## orthorhombic Mg$_3$Rb$_2$GeP$_4$ (space group C222), silicon dopant on a phosphorus site ($\mathrm{Si_{P}}$), 1 in every 16 substituted
r2SCAN results
total spin magnetic moment of the cell: 1 μB
maximum site-projected spin moment: 0.290 μB

## cubic magnesium peroxide (space group Pa$\bar{3}$), indium dopant on a magnesium site ($\mathrm{In_{Mg}}$), 25% In-doped
PBEsol+SOC results
total spin magnetic moment of the cell: 1 μB
maximum site-projected spin moment: 0.412 μB
largest orbital moment magnitude on any atom: 0.000 μB

## CsTlIn2I4 (space group P2/m, monoclinic), neutral In vacancy (site 1 of 2), 32-atom cell
r2SCAN results
remark: doubtful
total spin magnetic moment of the cell: 1 μB

## Zr6MnS2 (space group P31m), neutral S vacancy, 27-atom cell
HSE06 results
remark: doubtful
total spin magnetic moment of the cell: 6.435 μB

## monoclinic Fe$_2$K$_6$O$_5$ (space group Cm), sulfur dopant on an oxygen site ($\mathrm{S_{O}}$) (site 2 of 3), 1 in every 10 substituted
PBEsol+U results
total spin magnetic moment of the cell: 0.000 μB
maximum site-projected spin moment: 3.501 μB

## triclinic ordered Ta$_{0.5}$Nb$_{0.5}$VO$_5$ (space group P1), neutral vanadium monovacancy ($\mathrm{v_{V}}$) (5-fold site), periodic cell with 28 atoms
r²SCAN+D3(BJ) results
remark: doubtful
total spin magnetic moment of the cell: 1 μB
maximum site-projected spin moment: 0.803 μB

## Cs2PtCl2Br2 (space group Pmm2), Te substituting for Br, 1 in 8
r²SCAN+D3(BJ) results
total spin magnetic moment of the cell: 1 μB
maximum site-projected spin moment: 0.338 μB

## trigonal PbLaCsF$_6$ (space group P3), neutral lithium interstitial defect ($\mathrm{Li_{i}}$), periodic cell with 27 atoms
GAM results
total spin magnetic moment of the cell: 1.002 μB
maximum site-projected spin moment: 0.190 μB